DFT results

Compound; Symmetry; Functional; Energy of formation [eV/atom]
KBiSe2; R-3m; HSE06+D3; -0.91
TiCl4; P21/c; rev-vdW-DF2; -1.75
C15 LaRu2; -; r²SCAN; -0.10
Na3VB6O13; P212121; rVV10; -2.49
double perovskite Ba2MgWO6; -; MS2; -2.84
CsGdHgSe3; Cmcm; vdW-DF-cx; -1.28
LaSbS2Br2; P21/c; r2SCAN0; -1.62
CsTmCdTe3; Cmcm; vdW-DF-cx; -1.07